Computed values

Task: estimate the r²SCAN result for migration of the Mo interstitial in ditantalum nitride (P-31m).
Answer: Bader charge of Mo in the lowest-energy configuration -0.88 e

Task: estimate the r²SCAN result for a Se-on-S substitution next to a F-on-S substitution (Se(S)–F(S)) in 2H-molybdenum disulphide (2H structure, lattice parameters fixed at measured values, net charge +1).
Answer: q_Bader(Mo) for one atom 3.6 Å from the defect center (higher of 2 distinct values at this distance) 1.32 e, mean Bader charge on 4 S atoms at 4.1 Å from the defect centre -0.61 e, mean Bader charge on 2 S atoms at 4.2 Å from the defect centre -0.62 e, Bader effective charge of an individual S atom at a distance of 4.7 Å from the defect center -0.62 e, Bader effective charge of an individual S atom at a distance of 4.8 Å from the defect center -0.62 e and mean Bader charge on 2 S atoms at 5.2 Å from the defect centre -0.60 e

Q: What does r2SCAN on r2SCAN+rVV10 geometries give for a surface Mo atom (bonded to 10 Mo, and to Si of the adsorbate; level with the adsorbate-free surface's top heavy atom) beside reacted SiMeCl3 (split into CH3Si (on Mo) and 3 × Cl (on Mo)) on clean Mo(110) surface (adsorbed at an areal density of 0.89/nm²) (remark: other products may be lower)?
A: The Bader charge on Mo in the ground state is -0.03 e and the Bader charge on core-ionised Mo, counting the hole's positive charge is -0.52 e.

Q: What does r²SCAN give for an Mo atom inserted into amorphous ZrO2 (charge state q = 0, arithmetic mean over cells) (remark: a learned potential made the glass)?
A: The q_Bader(Mo) at the starting point of migration is 1.03 e, the M_tot at the migration IS is 0.7 μB, the NN distance of Mo (initial state, IS, of the migration path) is 2.10 Å and the E_strain of the glass (initial state of migration) is 2.94 eV.

Q: What does r²SCAN give for vacancy-assisted Mo migration in iridium monosilicide (Pnma) (Ir-site species + V_Ir pair, cell setting with b < a < c)?
A: The QTAIM (Bader) net atomic charge of Mo at the saddle point is 0.41 e, the transition-state molybdenum magnetic moment is 0 μB, the transition-state relaxation volume is 0.3 Å³, the nearest molybdenum-silicon distance at the transition state is 2.33 Å and the nearest molybdenum-iridium distance at the transition state is 2.85 Å.

Q: What does r²SCAN give for an Mo atom inserted into amorphous MgSiO3 (for q = +2, averaged over cells with only the lowest-energy site of each counted) (remark: a learned potential made the glass)?
A: The Bader partial charge of molybdenum is 1.44 e and the spin moment of the whole cell (N↑ − N↓) is 4 μB.

Task: estimate the r²SCAN result for molybdenum monocarbide (P-6m2) (in the WC structure).
Answer: Bader charge of Mo on the site beside 6 C 1.32 e and Bader charge of C on the site beside 6 Mo -1.32 e

Q: What does r2SCAN on r2SCAN+rVV10 geometries give for a Mo atom (in C4H13MoN2O; bonded to 2 N and O, and to O of the surface) of the adsorbed product of the step O-Mo(NMe2)3* + H2O → O-Mo(NMe2)2(OH)* + HNMe2 (earlier: Mo(NMe2)4 binds at O-H and loses NMe2 as HNMe2) on α-cristobalite SiO2(101) slab with single (Q3) silanols at a coverage of 4.9 nm⁻² (adsorbed at an areal density of 0.61/nm²) (remark: not fully relaxed in its magnetic state; the product may have lower forms)?
A: The Bader charge on Mo in the ground state is 1.97 e, the Bader charge on core-ionised Mo, counting the hole's positive charge is 1.82 e and the Bader electron gain ΔN of the adsorbate in response to core ionization (overestimates the transferred charge) is 0.24.

Task: estimate the r²SCAN result for an extra Mo atom in borophosphosilicate glass with three B and two P to 14 Si (charge 0, mean over cells) (remark: the glass is a bond-switching model).
Answer: Bader atomic charge of Mo at the TS of the hop 1.72 e, net spin moment at the migration saddle point 0.0 μB, nearest-neighbour distance of Mo at the migration saddle point 1.67 Å and E_strain of the glass (transition state of migration) 11.80 eV